DFT results

Task: estimate the r2SCAN result for Hf2Pb3C3Sn2 (R3m) (on the lattice of Ge2Pb3C3Sn2).
Answer: mean density of states in a window of roughly ±0.2 eV centred on EF 0.435 states/eV per atom

Q: What does PBE give for BaCaHf2O6 (P4/mmm, tetragonal) (remark: without LO-TO splitting)?
A: The top zone-centre optical mode is 788 cm⁻¹.

Task: estimate the PET-OMat-S (machine-learned potential) result for TiTaCo2Al8 (Imm2).
Answer: formation energy per atom -0.23 eV atom⁻¹

Task: estimate the PBEsol result for Cd2SeTe (P3m1) (+3% biaxial strain in the (0001) plane) (remark: doubtful: the gap is so narrow that the bands may be inverted).
Answer: hole conductivity effective mass (directional harmonic mean) 0.148 m₀

Q: What does PBEsol give for IrAl3 (Pm-3m, cubic)?
A: The S-wave velocity of the polycrystalline material is 2.885 km/s and the ΘD (elastic) is 397.3 K.

Q: What does GFN1-xTB (tight binding) give for AlB7N8 (Cm, monoclinic) (+3% biaxial strain parallel to (001))?
A: The volume is 6.8 A^3/atom.

Task: estimate the r2SCAN+D3(BJ)-ATM result for ZrPtS4 (P2/c, monoclinic) (under 4 GPa).
Answer: conduction-band effective mass 0.90 m₀

Q: What does PW91 give for AuGaAlSb3 (Imm2)?
A: The mean density of states in a window of roughly ±0.2 eV centred on EF is 0.403 states/eV per atom.